| crystal | symmetry | case | functional | remark | result |
|---|---|---|---|---|---|
| TiGe₂(213̄1) slab | P6₂22, #180 | - | r²SCAN | - | surface energy σ 1.44 J/m2 |
| Sc₃B₃N | P3̄m1, #164 | - | r²SCAN | - | atomic volume 11.5 Å^3/atom |
| Tl₆ZnCs₆Ge₆ | R3̄m, #166 | - | r²SCAN | - | atomic volume 42.9 Å^3/atom |
| HgCuAgGeSe₄ | I4̄, #82 | - | r²SCAN+rVV10 | - | width of the spectral range with hyperbolic behavior 0.00 eV; chroma in the L*a*b* color space 5; CIELAB lightness 59; a* 4; CIE b* -1; solar-weighted absorptance of a planar surface 69 % |
| ZnY₂BaTe₅ | I4/mcm, #140 | - | HSE06 | - | theoretical minimum direct band gap 0.57 eV |
| Cs₂BrCl₅(100) slab | P2₁/m, #11 | - | r²SCAN+rVV10 | - | surface energy σ 0.20 J/m2 |
| GaPtS(001) slab | P2₁/c, #14 | - | r²SCAN | - | work function 5.31 eV |
| NbON | Pca2₁, #29 | - | r²SCAN+rVV10 | - | magnetic moment 0.00 μB/atom |
| SnIr₂Sb | Pmc2₁, #26 | - | r²SCAN | - | atomic volume 19.0 Å^3/atom |
| Th₈Rb₁₆Se₂₅ | P1, #1 | - | r²SCAN+rVV10 | - | magnetic moment 0.00 μB/atom |
| Ca12Al8Sb15As | Pm | (102) surface | r²SCAN | - | surface energy σ 0.61 J/m2 |
| AlRu₂P | P2₁, #4 | temperature: 300 | Boltzmann equation in the hybrid HSE06 | - | orientation-averaged phonon thermal conductivity at 300 K calculated with the HSE06 hybrid functional 15.1 W/(m K); κ_L along the lowest-κ direction at 300 K (HSE06, BTE) 13.51 W/(m K); κ_L anisotropy (max/min) at 300 K from the HSE06 phonon BTE 1.19; mean relative phonon linewidth at 300 K (BTE, HSE06) 0.55 %; relative coherence contribution to the lattice thermal conductivity at 300 K (BTE, HSE06) 0.51 % |
| SnCdGeP₂Cl₂ | P3m1, #156 | - | r²SCANh | - | atomic volume 26.0 Å^3/atom |
| PtMnO₄ | Pnc2, #30 | - | r²SCAN+U | - | formation energy -1.25 eV per atom |
| SnPbS₃ | Pnma, #62 | - | r²SCAN+rVV10 | - | magnetic moment 0.00 μB/atom |
| Cu4Mn13Al11Te32 | P-4 | - | r²SCAN+rVV10 | - | mean linear thermal expansion coefficient at 300 K within the full quasi-harmonic approximation (r2SCAN) 5.8 ppm/K; dispersion-corrected r²SCAN fraction of the positive part of CTE(300 K) compensated by modes with γ_i < 0 35 % |
| Al₂NiMn | P4/mmm, #123 | - | r²SCAN | - | B_0 117 GPa |
| Al₄GaAs₅ | P3m1, #156 | - | r²SCAN | - | high-frequency dielectric constant ε_∞ (r2SCAN) 8.76 |
| Na4Pb2Sb2IBr | R3m | (10-11) surface | r²SCAN+rVV10 | perhaps lowered by a distortion | surface energy σ 0.45 J/m2 |
| SnInAu₂Li₄ | R3m, #160 | - | r²SCAN | - | shear elastic modulus 25 GPa; elastic modulus (E) 65 GPa |
| CaSr₃Ba₆Ge₄N₁₂(010) slab | P1, #1 | - | r²SCAN | - | surface energy σ 0.72 J/m2 |
| NbScCa₂O₆ | P2₁/c, #14 | - | HSE06 | - | theoretical minimum direct band gap 4.91 eV; theoretical band gap in the presence of spin-orbit coupling 4.89 eV |
| Cu3HgZn2GaSiTe8 | P2 | - | r²SCAN's bands fitted to HSE06's (with spin-orbit coupling) | - | bandgap of the input band structure (HSE06 with SOC) 0.91 eV |
| HgNi | Pm3̄m, #221 | - | r²SCAN | - | formation energy 0.23 eV per atom |
| GaSiSe | R3̄m, #166 | - | HSE06 with spin-orbit coupling | - | theoretical energy band gap 1.54 eV |
| rhombohedral CsGeCl₃ | - | - | r²SCAN+rVV10 | - | atomic volume 30.8 Å^3/atom |
| Y₃SiSe₂ | I4/mmm, #139 | - | PBEsol | - | shear elastic modulus 45 GPa; elastic modulus (E) 113 GPa |
| Be₄ZnTe₅ | I4̄m2, #119 | - | r²SCAN | - | formation energy -0.47 eV per atom |
| FeCsF₆(112̄0) slab | R3̄, #148 | - | r²SCAN | - | ionisation energy 9.47 eV |
| ZnHg₃S₄ | Pmn2₁, #31 | - | phonons at Γ and the response to a field (r²SCAN+rVV10) | - | total (electronic + ionic) dielectric constant passed to AMSET 16.3; effective phonon energy for polar optical scattering 25 meV |
| TiGe₇O₁₆ | Fmmm, #69 | temperature: 300 | Boltzmann equation in PET-MAD, on a structure that the potential relaxed and DFT didn't | - | direction-averaged lattice thermal conductivity at 300 K from the phonon BTE with a machine-learning interatomic potential 28.56 W/(m K); lattice thermal conductivity along the most conductive direction at 300 K from the Boltzmann transport equation with a machine-learned potential 36.76 W/(m K); LTC in the most thermally resistive direction at 300 K from the phonon Boltzmann equation with MLIP force constants 24.06 W/(m K); κ_L anisotropy (max/min) at 300 K from the phonon BTE with an ML potential 1.53; directionally averaged lattice thermal conductivity κ_L of the isotopically pure crystal at 300 K from the phonon BTE with an ML potential 29.62 W/(m K); average phonon broadening relative to mode frequency at 300 K from the BTE with a machine-learning force field 1.10 % |
| Zn9Ga4Te11 | Cm | gap: HSE06, wavelength: 589, thickness: 500 | an independent-particle absorption spectrum (r²SCAN, shifted to HSE06's gap) | - | theoretical optical absorption edge minus bandgap 0.10 eV; refractive index n (λ = 589 nm) 3.30; birefringence (λ = 589 nm) 0.197 |